Relaxed structures from a DFT study of interstitial Na at the Cd core of the Frank partial of interstitial type in CdTe (F-43m)

They can include metastable forms and reference structures, such as a clean host or a free molecule. Learned potentials proposed many of the starting structures, and made any amorphous part.

The defect in the dipole's cell (Cd312NaTe312, charge +3), relaxed in r2SCAN:
625
Lattice="24.1519 -24.6526 0.0031 23.9229 24.6526 -0.1369 0 0 18.5481" pbc="T T T"
Te 33.378 -8.472 -0.066
Te 39.071 -1.953 -0.066
Te 22.642 -0.447 -0.057
Cd 25.356 0.463 -0.06
Te 25.319 3.313 -0.077
Cd 28.026 4.244 -0.092
Cd 19.746 4.252 -0.052
Te 19.869 7.137 -0.074
Te 28.053 7.094 -0.093
Cd 22.59 8.007 -0.087
Cd 30.715 8.125 -0.093
Cd 38.514 9.281 -0.133
Te 22.683 10.859 -0.095
Te 30.773 10.988 -0.106
Te 14.641 11.647 -0.07
Cd 25.373 11.793 -0.103
Cd 17.418 12.186 -0.084
Cd 33.306 12.329 -0.097
Te 25.427 14.636 -0.111
Cd 28.087 15.635 -0.116
Te 28.083 18.471 -0.123
Cd 25.442 -22.225 0.012
Te 25.283 -19.404 -0.013
Cd 27.927 -18.427 -0.024
Te 27.93 -15.609 -0.027
Cd 30.622 -14.755 -0.03
Te 14.696 -12.541 0.017
Te 30.641 -11.933 -0.042
Te 22.64 -11.826 -0.029
Cd 17.263 -11.254 -0.007
Cd 33.409 -11.34 -0.05
Cd 25.31 -10.849 -0.04
Te 9.521 -9.491 0.019
Te 17.37 -8.413 -0.009
Cd 12.065 -8.158 0.031
Te 25.351 -8.008 -0.048
Cd 19.946 -7.162 -0.028
Cd 6.773 -5.097 0.024
Te 19.98 -4.302 -0.032
Cd 22.65 -3.304 -0.047
Te 6.713 -2.279 0.008
Cd 4.057 -1.388 0.004
Cd 17.064 0.31 -0.043
Te 17.022 3.325 0.007
Te 11.859 8.563 0.014
Cd 14.697 8.768 -0.047
Te 12.235 -5.335 0.053
Cd 11.826 5.803 0.29
Te 8.073 1.561 2.008
Cd 13.676 -1.023 2.087
Te 40.15 1.375 2.071
Te 37.436 -9.028 2.228
Te 40.252 -5.785 2.2
Te 16.018 -4.681 2.235
Te 32.096 -4.515 2.239
Cd 34.841 -3.918 2.195
Te 43.311 -2.413 2.183
Cd 37.546 -1.303 2.245
Cd 40.82 -1.34 2.153
Cd 8.068 -1.236 2.232
Te 34.817 -0.874 2.178
Te 26.807 -0.455 2.243
Cd 29.528 0.446 2.238
Cd 5.377 2.4 2.185
Cd 45.428 2.378 2.173
Te 29.446 3.303 2.227
Te 12.862 4.114 2.23
Cd 23.903 4.227 2.245
Cd 32.116 4.298 2.23
Te 37.372 4.5 2.196
Cd 15.651 4.585 2.249
Cd 39.941 5.788 2.216
Te 23.966 7.077 2.232
Te 32.127 7.18 2.212
Cd 26.662 8.022 2.222
Cd 18.594 8.217 2.244
Cd 34.611 8.633 2.201
Te 26.735 10.869 2.213
Te 18.648 11.082 2.234
Te 34.72 11.479 2.196
Cd 21.38 11.853 2.224
Cd 29.394 11.903 2.206
Cd 13.345 12.738 2.24
Te 21.422 14.696 2.212
Te 29.465 14.752 2.197
Cd 24.113 15.602 2.205
Cd 16.092 16.024 2.217
Cd 32.049 15.971 2.195
Te 24.106 18.439 2.192
Cd 18.869 19.423 2.195
Cd 26.764 19.419 2.191
Cd 24.118 23.229 2.18
Te 24.138 -23.257 2.29
Te 21.363 -19.461 2.308
Te 29.204 -19.44 2.276
Cd 24 -18.426 2.302
Te 16.007 -16.065 2.335
Te 31.928 -15.739 2.278
Te 23.952 -15.604 2.295
Cd 18.616 -14.891 2.313
Cd 26.615 -14.639 2.285
Te 34.694 -12.337 2.295
Te 18.662 -12.067 2.31
Cd 13.302 -11.755 2.339
Te 26.631 -11.809 2.282
Cd 21.278 -10.921 2.292
Cd 29.331 -10.946 2.275
Te 21.326 -8.077 2.286
Te 29.359 -8.105 2.264
Cd 15.957 -7.536 2.279
Cd 32.103 -7.402 2.252
Cd 23.994 -7.077 2.275
Te 8.233 -5.856 2.313
Te 24.051 -4.226 2.264
Cd 18.572 -3.396 2.288
Cd 26.75 -3.31 2.254
Te 2.827 -2.396 2.33
Te 18.519 -0.511 2.282
Cd 21.218 0.473 2.256
Te 21.172 3.334 2.263
Cd 7.701 6.104 2.277
Te 15.843 7.509 2.258
Te 13.441 -8.921 2.363
Cd 10.811 -4.594 2.365
Cd 10.542 9.483 2.363
Te 10.879 -1.757 2.453
Cd 37.624 2.061 3.497
Cd 41.479 2.273 4.413
Cd 11.783 5.472 4.441
Cd 25.5 -22.24 4.539
Cd 36.149 -7.958 4.549
Te 36.11 -5.039 4.522
Cd 38.936 -4.871 4.526
Te 39.142 -2.03 4.476
Te 3.99 1.444 4.479
Te 44.143 1.401 4.498
Cd 8.968 2.366 4.537
Te 33.558 3.336 4.549
Cd 28.031 4.247 4.547
Cd 35.838 5.085 4.522
Te 41.341 5.057 4.536
Te 28.056 7.097 4.535
Cd 30.72 8.128 4.519
Cd 38.512 9.304 4.523
Te 22.689 10.861 4.54
Te 30.775 10.99 4.518
Cd 25.378 11.799 4.53
Cd 17.383 12.158 4.548
Cd 33.309 12.33 4.492
Te 25.439 14.643 4.518
Te 17.376 15.005 4.536
Cd 28.101 15.646 4.514
Cd 20.133 15.67 4.535
Te 20.143 18.5 4.53
Te 28.115 18.486 4.495
Cd 22.829 19.407 4.518
Te 22.883 22.243 4.522
Te 25.298 -19.417 4.602
Cd 20.057 -18.534 4.627
Cd 27.941 -18.438 4.594
Te 19.997 -15.727 4.631
Te 27.924 -15.618 4.595
Cd 30.611 -14.76 4.578
Cd 22.633 -14.657 4.615
Te 30.636 -11.937 4.592
Te 22.637 -11.827 4.613
Cd 33.396 -11.313 4.614
Cd 17.266 -11.221 4.62
Cd 25.307 -10.849 4.602
Te 9.52 -9.487 4.646
Te 33.373 -8.457 4.582
Te 17.354 -8.381 4.599
Te 25.353 -8.007 4.596
Cd 19.946 -7.171 4.603
Cd 28.052 -7.108 4.588
Cd 6.807 -5.067 4.609
Te 19.991 -4.312 4.587
Te 28.123 -4.25 4.578
Cd 14.702 -3.925 4.624
Cd 30.846 -3.419 4.574
Cd 22.658 -3.302 4.577
Te 6.833 -2.238 4.573
Cd 4.153 -1.373 4.614
Cd 44.443 -1.383 4.55
Te 30.948 -0.528 4.563
Te 22.654 -0.446 4.563
Cd 17.112 0.409 4.607
Cd 33.657 0.41 4.595
Cd 25.368 0.464 4.552
Te 25.326 3.314 4.56
Te 16.975 3.366 4.567
Cd 19.727 4.253 4.572
Te 8.974 5.172 4.6
Te 19.867 7.138 4.564
Te 35.988 7.908 4.568
Cd 22.591 8.007 4.552
Te 11.841 8.321 4.614
Cd 14.648 8.732 4.558
Te 14.604 11.607 4.556
Te 14.707 -12.524 4.654
Cd 12.041 -8.109 4.676
Te 14.59 -1.068 4.675
Te 12.149 -5.278 4.751
Te 11.709 1.766 4.935
Cd 11.553 -1.093 5.08
Cd 37.327 0.223 5.403
Cd 45.556 2.392 6.746
Cd 42.993 -5.215 6.848
Te 43.094 -2.383 6.82
Te 7.666 1.4 6.8
Te 40.116 1.39 6.806
Te 32.102 7.21 6.85
Cd 34.532 8.738 6.839
Te 26.738 10.872 6.847
Te 34.689 11.562 6.831
Cd 29.399 11.902 6.835
Te 21.427 14.685 6.849
Te 29.461 14.751 6.832
Cd 24.121 15.59 6.838
Cd 32.042 15.975 6.822
Te 24.138 18.427 6.822
Cd 26.798 19.417 6.816
Cd 24.187 23.245 6.814
Te 24.261 -23.24 6.881
Te 21.396 -19.457 6.928
Te 29.199 -19.4 6.925
Cd 24.027 -18.421 6.919
Te 31.906 -15.709 6.908
Te 23.972 -15.6 6.926
Cd 18.615 -14.883 6.947
Cd 26.636 -14.636 6.918
Te 34.694 -12.4 6.905
Te 18.652 -12.057 6.941
Te 26.645 -11.804 6.917
Cd 21.271 -10.92 6.931
Cd 29.344 -10.933 6.911
Te 37.431 -9.068 6.858
Te 21.317 -8.075 6.925
Te 29.388 -8.086 6.903
Cd 15.986 -7.587 6.944
Cd 32.131 -7.348 6.903
Cd 23.985 -7.074 6.91
Te 40.227 -5.805 6.858
Te 16.104 -4.74 6.926
Te 32.196 -4.457 6.878
Te 24.035 -4.223 6.903
Cd 34.974 -3.848 6.866
Cd 18.62 -3.376 6.905
Cd 26.733 -3.31 6.89
Te 2.888 -2.396 6.926
Te 35.101 -0.808 6.949
Te 18.563 -0.499 6.902
Te 26.775 -0.454 6.879
Cd 21.249 0.481 6.88
Cd 29.483 0.454 6.851
Cd 5.061 2.443 6.88
Te 21.164 3.342 6.889
Te 29.451 3.312 6.866
Cd 23.895 4.231 6.873
Cd 32.118 4.329 6.857
Te 37.375 4.458 6.896
Cd 39.91 5.791 6.863
Cd 7.711 6.15 6.907
Te 23.971 7.08 6.867
Te 15.815 7.494 6.893
Cd 26.667 8.027 6.851
Cd 18.586 8.21 6.88
Cd 10.539 9.402 6.905
Te 18.639 11.072 6.865
Cd 21.377 11.842 6.858
Cd 13.34 12.707 6.878
Cd 16.085 16.005 6.856
Te 16.01 -16.063 6.98
Cd 13.302 -11.747 6.966
Te 13.451 -8.92 6.976
Te 8.175 -5.85 6.955
Cd 8.08 -1.41 6.959
Cd 15.907 4.537 6.957
Cd 10.704 -4.517 7.083
Cd 40.565 -1.334 7.062
Te 12.98 4.725 7.095
Te 10.755 -1.747 7.598
Te 12.009 2.144 7.642
Cd 37.752 2.121 8.41
Te 14.544 -0.902 8.814
Cd 9.207 2.527 8.805
Cd 41.7 2.272 9.011
Cd 44.426 -1.45 9.135
Te 44.32 1.36 9.066
Te 41.407 5.049 9.121
Te 28.09 18.467 9.146
Cd 22.855 19.402 9.138
Te 22.894 22.235 9.117
Cd 25.444 -22.229 9.245
Te 25.279 -19.409 9.248
Cd 27.922 -18.436 9.245
Te 27.921 -15.619 9.243
Cd 30.613 -14.774 9.243
Cd 22.651 -14.655 9.245
Te 30.623 -11.953 9.231
Te 22.644 -11.826 9.244
Cd 33.391 -11.378 9.225
Cd 25.312 -10.847 9.233
Te 33.352 -8.514 9.209
Te 25.351 -8.005 9.226
Cd 36.131 -8.046 9.187
Cd 19.951 -7.154 9.245
Cd 28.048 -7.107 9.215
Te 36.084 -5.142 9.165
Cd 38.897 -4.938 9.201
Te 19.981 -4.296 9.242
Te 28.124 -4.249 9.203
Cd 14.677 -3.744 9.154
Cd 30.857 -3.45 9.196
Cd 22.652 -3.301 9.225
Te 38.954 -2.098 9.207
Te 30.892 -0.54 9.176
Te 22.639 -0.444 9.211
Cd 17.064 0.314 9.229
Cd 25.352 0.467 9.198
Cd 33.5 0.542 9.152
Te 3.919 1.426 9.232
Te 25.316 3.317 9.192
Te 33.58 3.422 9.185
Cd 19.746 4.255 9.22
Cd 28.019 4.253 9.176
Cd 35.87 5.242 9.157
Te 9.051 5.267 9.218
Te 19.868 7.14 9.198
Te 28.045 7.102 9.175
Cd 22.591 8.007 9.185
Te 35.946 8.042 9.181
Cd 30.703 8.142 9.165
Cd 14.695 8.762 9.225
Cd 38.511 9.34 9.157
Te 22.685 10.86 9.178
Te 30.769 11.002 9.159
Te 14.638 11.64 9.198
Cd 25.377 11.791 9.167
Cd 17.416 12.174 9.189
Cd 33.293 12.359 9.153
Te 25.432 14.633 9.159
Te 17.393 15.015 9.173
Cd 28.095 15.63 9.154
Cd 20.148 15.682 9.166
Te 20.162 18.511 9.151
Cd 20.105 -18.516 9.25
Te 20.014 -15.714 9.258
Te 14.696 -12.491 9.298
Cd 17.271 -11.234 9.269
Te 9.515 -9.464 9.282
Te 17.372 -8.395 9.267
Cd 12.064 -8.145 9.301
Te 12.234 -5.323 9.324
Cd 6.783 -5.106 9.293
Te 6.723 -2.287 9.281
Cd 4.069 -1.391 9.283
Te 17.021 3.328 9.28
Te 11.857 8.558 9.288
Cd 36.827 -0.244 9.549
Cd 11.823 5.798 9.566
Te 8.062 1.559 11.282
Cd 13.681 -1.018 11.364
Te 40.543 1.362 11.418
Cd 37.774 1.883 11.404
Cd 45.504 2.384 11.419
Cd 40.026 5.8 11.449
Cd 29.326 -10.953 11.549
Te 37.435 -9.067 11.518
Te 29.35 -8.113 11.538
Cd 32.095 -7.419 11.526
Cd 23.996 -7.075 11.549
Te 40.264 -5.83 11.498
Te 16.016 -4.67 11.51
Te 32.118 -4.537 11.518
Te 24.05 -4.225 11.536
Cd 34.901 -4.014 11.497
Cd 26.749 -3.311 11.526
Te 43.119 -2.38 11.452
Cd 40.509 -1.441 11.481
Cd 8.073 -1.238 11.506
Te 34.799 -1.019 11.477
Te 26.777 -0.454 11.512
Cd 21.217 0.475 11.527
Cd 29.479 0.471 11.491
Cd 5.361 2.394 11.457
Te 21.169 3.336 11.536
Te 29.44 3.323 11.497
Te 12.862 4.111 11.505
Cd 23.899 4.229 11.515
Cd 32.1 4.345 11.494
Cd 15.65 4.586 11.524
Te 37.401 4.647 11.492
Te 23.965 7.079 11.505
Te 32.094 7.225 11.49
Te 15.842 7.508 11.533
Cd 26.661 8.026 11.496
Cd 18.594 8.216 11.52
Cd 34.518 8.759 11.507
Te 26.738 10.871 11.487
Te 18.646 11.08 11.512
Te 34.681 11.584 11.487
Cd 21.38 11.849 11.499
Cd 29.398 11.906 11.482
Cd 13.342 12.707 11.52
Te 21.423 14.691 11.489
Te 29.47 14.754 11.472
Cd 24.119 15.589 11.479
Cd 16.094 15.987 11.5
Cd 32.057 15.968 11.477
Te 24.121 18.425 11.467
Cd 26.778 19.412 11.465
Cd 18.879 19.456 11.474
Cd 24.128 23.219 11.459
Te 24.202 -23.265 11.551
Te 21.38 -19.462 11.579
Te 29.193 -19.446 11.55
Cd 24.013 -18.428 11.573
Te 16.037 -16.054 11.593
Te 31.92 -15.751 11.552
Te 23.958 -15.606 11.569
Cd 18.639 -14.88 11.583
Cd 26.619 -14.641 11.558
Te 34.687 -12.357 11.57
Te 18.671 -12.057 11.581
Te 26.627 -11.812 11.556
Cd 13.294 -11.72 11.62
Cd 21.287 -10.916 11.565
Te 13.435 -8.891 11.642
Te 21.328 -8.072 11.56
Cd 15.956 -7.523 11.554
Te 8.237 -5.857 11.59
Cd 10.813 -4.592 11.641
Cd 18.572 -3.391 11.561
Te 2.837 -2.404 11.606
Te 18.518 -0.507 11.555
Cd 7.692 6.092 11.552
Cd 10.535 9.466 11.639
Te 10.884 -1.755 11.729
Cd 36.83 -0.217 13.37
Te 38.953 -2.076 13.749
Cd 11.779 5.466 13.716
Cd 25.499 -22.24 13.833
Cd 36.132 -8.009 13.839
Te 36.072 -5.102 13.85
Cd 38.887 -4.913 13.784
Cd 30.848 -3.449 13.845
Te 6.843 -2.241 13.849
Cd 44.391 -1.451 13.785
Te 30.86 -0.544 13.817
Te 22.644 -0.448 13.837
Cd 25.354 0.465 13.83
Te 3.992 1.443 13.764
Te 44.343 1.361 13.781
Cd 41.752 2.319 13.776
Cd 8.956 2.362 13.813
Te 25.317 3.315 13.833
Te 16.976 3.366 13.842
Te 33.561 3.39 13.796
Cd 19.728 4.253 13.848
Cd 28.019 4.251 13.822
Te 41.397 5.081 13.794
Cd 35.852 5.178 13.846
Te 19.868 7.138 13.839
Te 28.046 7.1 13.815
Cd 22.592 8.005 13.828
Te 35.959 7.986 13.806
Cd 30.703 8.143 13.814
Cd 14.647 8.727 13.837
Cd 38.514 9.312 13.766
Te 22.691 10.858 13.815
Te 30.768 11.003 13.806
Te 14.603 11.601 13.843
Cd 25.382 11.795 13.807
Cd 17.382 12.153 13.83
Cd 33.297 12.35 13.823
Te 25.443 14.639 13.796
Te 17.375 14.999 13.829
Cd 28.106 15.642 13.791
Cd 20.129 15.672 13.806
Te 20.148 18.502 13.8
Te 28.122 18.482 13.773
Cd 22.841 19.395 13.79
Te 22.858 22.228 13.776
Te 25.292 -19.418 13.885
Cd 20.107 -18.509 13.908
Cd 27.935 -18.444 13.872
Te 20.017 -15.71 13.905
Te 27.918 -15.624 13.872
Cd 30.605 -14.771 13.853
Cd 22.653 -14.647 13.893
Te 14.708 -12.517 13.919
Te 30.625 -11.949 13.866
Te 22.642 -11.82 13.889
Cd 33.384 -11.335 13.888
Cd 17.268 -11.218 13.889
Cd 25.312 -10.846 13.88
Te 9.514 -9.469 13.945
Te 33.353 -8.482 13.857
Te 17.353 -8.378 13.871
Te 25.352 -8.006 13.872
Cd 19.945 -7.171 13.877
Cd 28.05 -7.11 13.864
Cd 6.813 -5.071 13.888
Te 19.988 -4.312 13.86
Te 28.117 -4.254 13.85
Cd 14.701 -3.92 13.903
Cd 22.655 -3.304 13.85
Cd 4.165 -1.374 13.886
Cd 17.114 0.41 13.883
Te 8.969 5.169 13.875
Te 11.839 8.316 13.891
Cd 12.04 -8.1 13.965
Te 12.147 -5.27 14.032
Te 14.59 -1.063 13.954
Cd 33.476 0.488 13.995
Te 11.699 1.764 14.21
Cd 11.551 -1.096 14.358
Cd 37.87 2.132 14.376
Cd 40.517 -1.325 15.945
Te 35.16 -0.698 16.03
Te 40.233 1.433 16.018
Te 40.215 -5.779 16.13
Cd 42.984 -5.204 16.105
Cd 34.968 -3.696 16.116
Te 43.066 -2.373 16.104
Cd 29.457 0.446 16.141
Te 7.66 1.402 16.082
Cd 45.579 2.395 16.099
Te 29.438 3.306 16.133
Cd 32.101 4.33 16.104
Te 37.393 4.345 16.084
Cd 39.898 5.762 16.082
Te 23.971 7.078 16.145
Te 32.103 7.208 16.128
Cd 26.667 8.024 16.138
Te 26.735 10.87 16.129
Te 18.641 11.071 16.145
Te 34.7 11.525 16.132
Cd 21.377 11.842 16.131
Cd 29.395 11.902 16.127
Te 21.428 14.684 16.118
Te 29.459 14.751 16.117
Cd 24.121 15.589 16.112
Cd 16.081 16.031 16.14
Cd 32.037 15.979 16.123
Te 24.14 18.427 16.101
Cd 26.799 19.417 16.089
Cd 24.185 23.244 16.051
Te 24.28 -23.239 16.191
Te 21.396 -19.454 16.227
Te 29.198 -19.399 16.204
Cd 24.028 -18.42 16.207
Te 16.001 -16.085 16.223
Te 31.907 -15.707 16.184
Te 23.976 -15.598 16.208
Cd 18.605 -14.894 16.214
Cd 26.64 -14.633 16.197
Te 34.696 -12.395 16.182
Te 18.647 -12.065 16.211
Cd 13.306 -11.763 16.242
Te 26.65 -11.801 16.194
Cd 21.265 -10.925 16.206
Cd 29.349 -10.925 16.186
Te 37.431 -9.058 16.157
Te 21.313 -8.079 16.199
Te 29.399 -8.078 16.176
Cd 15.986 -7.594 16.22
Cd 32.143 -7.327 16.172
Cd 23.98 -7.079 16.186
Te 8.172 -5.847 16.242
Te 16.103 -4.746 16.201
Te 32.211 -4.437 16.153
Te 24.028 -4.228 16.176
Cd 18.619 -3.38 16.18
Cd 26.726 -3.316 16.164
Te 2.887 -2.396 16.191
Cd 8.08 -1.407 16.238
Te 18.563 -0.503 16.178
Te 26.754 -0.461 16.157
Cd 21.249 0.478 16.161
Cd 5.055 2.444 16.167
Te 21.164 3.339 16.166
Cd 23.895 4.228 16.153
Cd 15.908 4.536 16.233
Cd 7.71 6.152 16.182
Te 15.816 7.493 16.171
Cd 18.587 8.209 16.157
Cd 34.56 8.695 16.157
Cd 10.54 9.406 16.181
Cd 13.34 12.716 16.163
Te 13.452 -8.934 16.254
Cd 10.703 -4.516 16.367
Te 12.98 4.723 16.369
Te 10.755 -1.746 16.879
Te 12.008 2.143 16.915
Na 37.618 0.823 17.666
Te 14.545 -0.909 18.087
Cd 9.212 2.531 18.078
Cd 33.605 0.365 18.293
Te 36.1 -5.018 18.424
Cd 14.679 -3.751 18.431
Cd 30.837 -3.428 18.449
Cd 44.455 -1.4 18.356
Te 30.91 -0.537 18.437
Te 44.206 1.395 18.368
Cd 41.584 2.359 18.371
Te 33.504 3.302 18.425
Cd 35.796 4.976 18.407
Te 41.351 5.12 18.414
Te 36.011 7.812 18.421
Te 17.395 15.029 18.449
Cd 20.152 15.686 18.434
Te 20.156 18.514 18.41
Cd 22.843 19.417 18.406
Te 22.908 22.252 18.368
Cd 20.079 -18.51 18.534
Te 20 -15.707 18.534
Cd 22.641 -14.654 18.52
Cd 36.148 -7.936 18.459
Cd 28.049 -7.112 18.487
Cd 38.924 -4.789 18.451
Te 28.114 -4.256 18.476
Te 3.915 1.43 18.523
Te 9.055 5.27 18.491
